Simulation summary

Task: estimate the HSE06 result for an interstitial fluorine atom complexed with a barium atom occupying a hafnium lattice site in monoclinic hafnium oxide (charge 0, spin 1/2, about C1 symmetry, nucleus: F with 3 Hf at 2.17 to 2.66 Å, 2 O at 2.27 to 2.37 Å and 1 Ba at 2.40 Å, part of the defect, 3.02 Å from the atom with the most spin) (remark: a lower, rearranged state exists; in a test radical the isotropic part was over 25% off the all-electron value).
Answer: ¹⁹F principal hyperfine coupling constant (smallest in magnitude) 1.79 MHz, middle-magnitude ¹⁹F HFC tensor principal component -3.54 MHz, principal value of A(¹⁹F) with the largest magnitude -5.55 MHz and core-electron contribution A_1c to the ¹⁹F Fermi contact term -0.53 MHz